Computed values

r2SCAN+rVV10 run on Hf0.5Zr0.5O2 in the monoclinic P21/c phase with cation-site fractions of 12.5% La and 6.25% Si and a compensating O-site vacancy fraction of 3.12%, fully relaxed Hf13Zr13La4Si2O62 supercell, one special quasi-random structure (remark: not checked against measurements) finished: relative energy (polar Pca2_1 phase = 0) = 21.1 meV per formula unit
DFT-LDA run on tetragonal (P42/nmc) ZrO2 with Al on 6.25% of the cation sites, compensating vacancies on 1.56% of the O sites and uncompensated vacancies on 3.12% of the O sites, stress-free, one quasi-random Zr30Al2O61 cell (remark: the same calculation in r2SCAN+rVV10 missed its lab check) finished: relative energy (polar Pca2_1 phase = 0) = -1.8 meV per formula unit
DFT-LDA run on tetragonal (P42/nmc) HfO2 with Al on 6.25% of the cation sites and Nb on 6.25% of the cation sites, stress-free, one quasi-random Hf28Al2Nb2O64 cell (remark: the same calculation in r2SCAN+rVV10 missed its lab check; the tetragonal cell is distorted, and is tetragonal only on average) finished: relative energy (polar Pca2_1 phase = 0) = 29.0 meV per formula unit
r2SCAN+rVV10 run on tetragonal (P42/nmc) Hf0.5Zr0.5O2 with Be on 9.38% of the cation sites and compensating vacancies on 4.69% of the O sites, stress-free, one quasi-random Zr15Hf14Be3O61 cell (remark: this method missed its lab check) finished: relative energy (polar Pca2_1 phase = 0) = -70.1 meV per formula unit
HSE06 on r2SCAN+rVV10 geometries run on antipolar o-HfO2 (Pbca) doped with 3.12 cat.% Y and with F on 1.56% of the anion sites, fully relaxed Hf31YO63F supercell, one special quasi-random structure (remark: not checked against measurements) finished: relative energy (polar Pca2_1 phase = 0) = -11.8 meV per formula unit
r2SCAN meta-GGA run on antipolar orthorhombic (Pbca) ZrO2 with Al on 12.5% of the cation sites and Ta on 12.5% of the cation sites, stress-free, one quasi-random Zr24Al4Ta4O64 cell (remark: not checked against measurements) finished: relative energy (polar Pca2_1 phase = 0) = 37.9 meV per formula unit
HSE06 on r2SCAN+rVV10 geometries run on antipolar HfO2 (orthorhombic, Pbca, No. 61) with an overall Zr cation-site occupancy of 25% and dopants filling consecutive cation planes in sequence parallel to the polar phase's ac plane, no applied stress or strain, modeled with a Hf24Zr8O64 cell (remark: not checked against measurements) finished: relative energy (polar Pca2_1 phase = 0) = -12.0 meV per formula unit
r2SCAN meta-GGA run on centrosymmetric orthorhombic (Pbcn) Hf0.5Zr0.5O2 with Sb dopants on 12.5% of the metal sites and dopant-compensating vacancies on 3.12% of the O sites, fully relaxed Hf14Zr14Sb4O62 supercell, one special quasi-random structure (remark: not checked against measurements) finished: relative energy (polar Pca2_1 phase = 0) = 30.9 meV per formula unit
HSE06 on r2SCAN+rVV10 geometries run on antipolar orthorhombic (Pbca) HfO2 with Si on 12.5% of the cation sites, with the dopants filling adjacent cation planes in turn, normal to the polar phase's a axis, no applied stress or strain, modeled with a Hf28Si4O64 cell (remark: not checked against measurements) finished: relative energy (polar Pca2_1 phase = 0) = 53.6 meV per formula unit
DFT (PBEsol) run on P42/nmc tetragonal Hf0.5Zr0.5O2 containing 12.5% scandium and 12.5% tantalum on the metal sites, fully relaxed Hf12Zr12Sc4Ta4O64 supercell, one special quasi-random structure (remark: the same calculation in r2SCAN+rVV10 missed its lab check) finished: relative energy (polar Pca2_1 phase = 0) = 48.8 meV per formula unit
r2SCAN meta-GGA run on La,Nb:HfO2, orthorhombic Pbcn, 3.12% La + 3.12% Nb on cation sites, fully relaxed Hf30LaNbO64 supercell, one special quasi-random structure (remark: not checked against measurements) finished: relative energy (polar Pca2_1 phase = 0) = 12.2 meV per formula unit
DFT-LDA run on Ca:HfO2 in the antipolar Pbca phase, 6.25 cation% Ca, with compensating V_O on 3.12% of O sites, fully relaxed Hf30Ca2O62 supercell, one special quasi-random structure (remark: not checked against measurements) finished: relative energy (polar Pca2_1 phase = 0) = -18.9 meV per formula unit
r2SCAN+rVV10 run on monoclinic HfO2 (P21/c) alloyed with Te at 12.5% of the metal sites, fully relaxed Hf28Te4O64 supercell, one special quasi-random structure (remark: not checked against measurements) finished: relative energy (polar Pca2_1 phase = 0) = -40.4 meV per formula unit
DFT-LDA run on antipolar orthorhombic (Pbca) Hf0.5Zr0.5O2 with Fe on 12.5% of the cation sites and compensating vacancies on 3.12% of the O sites, stress-free, one quasi-random Hf14Zr14Fe4O62 cell (remark: not checked against measurements) finished: relative energy (polar Pca2_1 phase = 0) = -2.7 meV per formula unit
r2SCAN meta-GGA run on Cd:ZrO2 in the antipolar Pbca phase, 3.12 cation% Cd, with compensating V_O on 1.56% of O sites, fully relaxed Zr31CdO63 supercell, one special quasi-random structure (remark: not checked against measurements) finished: relative energy (polar Pca2_1 phase = 0) = -8.8 meV per formula unit
HSE06 on r2SCAN+rVV10 geometries run on Zn-doped m-Hf0.5Zr0.5O2 (P21/c), 3.12 cat% Zn, with 1.56% compensating O vacancies, fully relaxed Zr16Hf15ZnO63 supercell, one special quasi-random structure (remark: not checked against measurements) finished: relative energy (polar Pca2_1 phase = 0) = -65.5 meV per formula unit
r2SCAN+rVV10 run on Fe-doped m-ZrO2 (P21/c), 18.8 cat% Fe, with 4.69% compensating O vacancies, fully relaxed Zr26Fe6O61 supercell, one special quasi-random structure (remark: not checked against measurements; an electronic state is unsure) finished: relative energy (polar Pca2_1 phase = 0) = -52.4 meV per formula unit
DFT-LDA run on monoclinic P21/c ZrO2 with 6.25% Si substitution on the cation sublattice and 1.56% uncompensated vacancies on the O sublattice, fully relaxed Zr30Si2O63 supercell, one special quasi-random structure (remark: not checked against measurements) finished: relative energy (polar Pca2_1 phase = 0) = -33.4 meV per formula unit
r2SCAN meta-GGA run on antipolar Pbca polymorph of ZrO2 co-substituted with yttrium (12.5% of metal sites) and titanium (6.25% of metal sites) and compensated by oxygen vacancies (3.12% of oxygen sites), fully relaxed Zr26Y4Ti2O62 supercell, one special quasi-random structure (remark: not checked against measurements; the polar phase is strongly distorted) finished: relative energy (polar Pca2_1 phase = 0) = -2.5 meV per formula unit
HSE06 on r2SCAN+rVV10 geometries run on monoclinic (P21/c) Hf0.5Zr0.5O2 with Gd on 3.12% of the cation sites, Sc on 3.12% of the cation sites and compensating vacancies on 1.56% of the O sites, stress-free, one quasi-random Hf15Zr15GdScO63 cell (remark: not checked against measurements) finished: relative energy (polar Pca2_1 phase = 0) = -59.7 meV per formula unit
HSE06 on r2SCAN+rVV10 geometries run on monoclinic Hf0.5Zr0.5O2 (P21/c) alloyed with C at 6.25% of the metal sites, fully relaxed Hf15Zr15C2O64 supercell, one special quasi-random structure (remark: not checked against measurements) finished: relative energy (polar Pca2_1 phase = 0) = -72.7 meV per formula unit
DFT-LDA run on antipolar Pbca polymorph of Hf0.5Zr0.5O2 co-substituted with lanthanum (6.25% of metal sites) and gallium (6.25% of metal sites) and compensated by oxygen vacancies (3.12% of oxygen sites), fully relaxed Hf14Zr14La2Ga2O62 supercell, one special quasi-random structure (remark: not checked against measurements) finished: relative energy (polar Pca2_1 phase = 0) = -2.0 meV per formula unit
r2SCAN+rVV10 run on monoclinic (P21/c) HfO2 with In on 12.5% of the cation sites and compensating vacancies on 3.12% of the O sites, stress-free, one quasi-random Hf28In4O62 cell (remark: not checked against measurements) finished: relative energy (polar Pca2_1 phase = 0) = -38.1 meV per formula unit
DFT-LDA run on indium and tantalum co-doped Hf0.5Zr0.5O2, antipolar orthorhombic phase (Pbca), at 6.25% and 6.25% of cation sites, respectively, fully relaxed Hf14Zr14In2Ta2O64 supercell, one special quasi-random structure (remark: not checked against measurements) finished: relative energy (polar Pca2_1 phase = 0) = -14.4 meV per formula unit
r2SCAN+rVV10 run on antipolar orthorhombic (Pbca) Hf0.5Zr0.5O2 with La on 6.25% of the cation sites, Al on 6.25% of the cation sites and compensating vacancies on 3.12% of the O sites, stress-free, one quasi-random Hf14Zr14La2Al2O62 cell (remark: not checked against measurements; the polar phase is strongly distorted) finished: relative energy (polar Pca2_1 phase = 0) = -7.7 meV per formula unit
DFT-LDA run on monoclinic P21/c ZrO2 with 6.25% Ge substitution on the cation sublattice and 1.56% uncompensated vacancies on the O sublattice, fully relaxed Zr30Ge2O63 supercell, one special quasi-random structure (remark: not checked against measurements) finished: relative energy (polar Pca2_1 phase = 0) = -35.5 meV per formula unit
r2SCAN meta-GGA run on P42/nmc tetragonal HfO2:(V,N), V on 12.5% of cation sites, N on 6.25% of anion sites, fully relaxed Hf28V4O60N4 supercell, one special quasi-random structure (remark: the same calculation in r2SCAN+rVV10 missed its lab check; the tetragonal cell is distorted, and is tetragonal only on average) finished: relative energy (polar Pca2_1 phase = 0) = 9.1 meV per formula unit
r2SCAN meta-GGA run on Y,Si-codoped t-HfO2 (P42/nmc) with 6.25% Y and 3.12% Si on the cation sublattice and 1.56% of O sites vacant for charge compensation, fully relaxed Hf29Y2SiO63 supercell, one special quasi-random structure (remark: the same calculation in r2SCAN+rVV10 missed its lab check; the tetragonal cell has distorted in this method) finished: relative energy (polar Pca2_1 phase = 0) = 6.0 meV per formula unit
DFT (PBEsol) run on tetragonal (P42/nmc) ZrO2 with Sc on 12.5% of the cation sites and Ta on 12.5% of the cation sites, stress-free, one quasi-random Zr24Sc4Ta4O64 cell (remark: the same calculation in r2SCAN+rVV10 missed its lab check) finished: relative energy (polar Pca2_1 phase = 0) = 34.9 meV per formula unit
HSE06 on r2SCAN+rVV10 geometries run on antipolar orthorhombic (Pbca) Hf0.5Zr0.5O2 with Ga on 3.12% of the cation sites and F on 1.56% of the anion sites, stress-free, one quasi-random Zr16Hf15GaO63F cell (remark: not checked against measurements) finished: relative energy (polar Pca2_1 phase = 0) = -4.3 meV per formula unit
DFT (PBEsol) run on B-doped m-ZrO2 (P21/c), 12.5 cat% B, with 3.12% compensating O vacancies, fully relaxed Zr28B4O62 supercell, one special quasi-random structure (remark: not checked against measurements; the polar phase is strongly distorted) finished: relative energy (polar Pca2_1 phase = 0) = -57.8 meV per formula unit
DFT (PBEsol) run on Si-substituted Pbca ZrO2 (antipolar orthorhombic), Si/(all cations) = 3.12%, fully relaxed Zr31SiO64 supercell, one special quasi-random structure (remark: not checked against measurements) finished: relative energy (polar Pca2_1 phase = 0) = 2.0 meV per formula unit